| Crystal | Symmetry | Theory | Remark | Highest zone-center phonon frequency [cm⁻¹] |
|---|---|---|---|---|
| Y$_3$LiCu$_2$ | P4/mmm | PBEsol | without LO-TO splitting | 331 |